First-principles data

compound; space group; case; theory; remark; result
bare Ir(111) substrate; -; ordered monolayer of the alcohol C4H10O (R-OH → RO* + ½ H2, R = butyl), 5.24 × 10¹⁴ molecules/cm², 1 per cell; optB88-vdW on rev-vdW-DF2 geometries; "not checked against measurements; a thicker slab probably binds a little more strongly"; energy of reaction per attached molecule starting from the unfunctionalised substrate and the gas (negative if downhill) -0.45 eV
the reactant complex of the gas-phase oxidative addition Rh(C2H4)(acac) + CH3OH → RhH(C2H4)(CH3O)(acac); -; "singlet; acac: acetylacetonate"; r2SCAN-D4//ωB97X-D3(BJ); not checked against measurements; H(298 K) − ΣH(free reactants, 298 K) -107.3 kJ/mol
wurtzite AlN; -; boron–yttrium defect pair (B(Al)–Y(Al)), ground-state structure at each charge state q; HSE06 hybrid DFT; not checked against measurements; "relaxation volume in charge state -1 with the Fermi level at the valence band maximum 8.5 Å^3; relaxation volume ΔV_rel of the -1 charge state, Fermi energy at the conduction band edge 1.5 Å^3; dE_f/dε_∥ ((001) biaxial strain, tension positive, charge state -1, E_F = E_VBM) -415 meV/%; strain derivative of the defect formation energy for uniaxial stress along [100] (tensile strain positive), charge state -1, E_F at the VBM, minimum over defect orientations -207 meV/%; maximum strain derivative of the defect formation energy over orientations, uniaxial tension along [100], charge state -1, Fermi level at the VBM -28 meV/%"
clean (110) surface of GaAs; -; "surface Ga atom (bonded to 3 As, and to N of the adsorbate; 0.2 Å below the adsorbate-free surface's top heavy atom) beside intact adsorbed SiMe2(NMe2)2, surface concentration Γ = 0.74 nm⁻²"; HSE06 ΔSCF on r2SCAN+rVV10 geometries; its lab check passed, but had no case like this; XPS chemical shift of Ga 2p3/2 from the substrate component 0.12 eV
cubic Cu; Fm3̄m; B adatom on the (111) surface, unreconstructed stepped (332), close-packed B step with triangular microfacet, terraces of 11.7 Å, hcp-hollow B midway across the terrace, bonded to 3 terrace Cu, B spaced 7.6 Å along the step; RPBE on rescaled PBEsol geometries; not checked against measurements; ΔE vs. lowest-energy terrace site 0.05 eV
diffusion of the pair of substitutional Mg and a vacancy on Si sites along the (112)[1-10] symmetric tilt grain boundary in C11b WSi2; -; -; RPBE; not checked against measurements; "ΔE_m ([11̄0]) 2.24 eV; ΔE_m ([111̄]) 3.21 eV; lowest-direction migration energy relative to bulk 1.46 eV; migration barrier in the easiest direction minus the bulk's, plus the segregation energy -0.48 eV"
aqueous conversion of [Te(PO4)(OH)5]²⁻ (octahedral, singlet, ligand bound by 1 phosphoryl O) to [TeO(HPO4)(OH)4]²⁻ (octahedral, singlet, ligand bound by 1 phosphoryl O, protonated at phosphoryl O); -; "balanced by liquid water; ligand, in any protonation state: phosphate"; LC-ωPBE-D3(BJ)/SMD//B3LYP-D4 with no outer waters; not checked against measurements; standard Gibbs energy change (ΔG°, 25 °C) -5.6 kJ/mol
rutile SnO₂(110) bearing terminal and bridging OH at 4.7 and 4.7 nm⁻² respectively; -; "surface O atom (bonded to Sn, and to Ti of the adsorbate; level with the adsorbate-free surface's top heavy atom) beside the adsorbed product of the step O-H* + TiCl4 → O-TiCl3* + HCl, surface concentration Γ = 0.78 nm⁻²"; HSE06 ΔSCF on r2SCAN+rVV10 geometries; "its lab check passed, but had no case like this; the product may have lower forms"; "O 1s core-level binding energy (CLBE, from the surface's pre-adsorption vacuum level, aligned to one measured peak) 535.67 eV; XPS chemical shift of O 1s from the substrate component -0.37 eV"